When ScPd3B (Pm-3m) (on the lattice of LaPd3B) is calculated with DFT-r2SCAN, the isotropic Poisson ratio (VRH) is 0.442.

When InP (+6.75% shear strain between [001] and [110]) is calculated with Vashishta (force field), the strain-induced change in total energy is 13.19 meV/atom and the stress in shear is 2.454 GPa.

We ran DFT-PBEsol on SC16 GaAs and found that its longitudinal acoustic velocity (polycrystalline average) is 4.692 km/s, its polycrystalline shear wave velocity is 2.765 km/s and its Debye temperature from elastic constants is 331.7 K. Experiment gives GaAs (F-43m) a longitudinal speed of sound of 5150 m/s, or 5.15 km/s and a transverse speed of sound of 3.35 km/s (single crystal, 300 K, piezoelectrically active shear mode). Experiment gives GaAs (phase not stated) a Debye temperature of 345 K (listed as high-temperature value).

We ran HSE12s on ZrMnZn3Hg (R3m) (+1.6% uniaxial strain along [0001]) and found that its calculated band-gap energy is 0.0 eV.

We ran DFT-r2SCAN on Pd3InSn2 (P-6m2) (at 1 GPa) and found that its lattice parameter a is 5.604 Å, its length of lattice vector c is 4.484 Å, its calculated density is 9.143 g/cm³, its mean distance to the closest neighbouring atom is 2.770 Å, its shortest Sn–neighbor distance in the first coordination shell is 2.762 Å and its largest Sn–ligand distance in the first coordination shell is 2.802 Å.

We ran sX-LDA on Sr2SH2 (P-3m1) (+4.5% shear strain between [1-100] and [0001]) and found that its strong-absorption onset (α = 10 μm⁻¹) is 3.711 eV, its reflectance at 589 nm is 12.22 %, its RI at 589 nm is 2.075, its optical extinction coefficient at a wavelength of 589 nm is 0.000, its RI at 193 nm is 2.230 and its optical extinction coefficient at a wavelength of 193 nm is 1.171.

We ran DFT-HSE06 on AlPS2Se2 (P1) and found that its conduction-band effective mass is 0.78 m_e.

When InGaAl4Bi4P2 (Cm) is calculated with mTASK, the median ħω of optical transitions is 4.415 eV.

When Rh5Ag (Cmmm) is calculated with DFT (LDA), the cell volume per atom is 14 Å3/atom.

When Ta8Pb (I4/mmm) is calculated with PET-OMat-S (machine-learned potential), the cell volume per atom is 19 Å3/atom.

When Ti5TaSb2 (P-4m2) (-2% uniaxial strain along [001]) is calculated with MS2 (remark: doubtful: the average over energy may be far from the value at the Fermi level itself, and can even change the other way), the density of electronic states g(E) within roughly 0.2 eV on either side of the Fermi level is 1.504 states/eV per atom.

When Ba3FeNb2O9 (P-3m1) is calculated with DFT-PBEsol (remark: without LO-TO splitting), the highest phonon wavenumber at q = 0 (without LO–TO splitting) is 735 cm-1.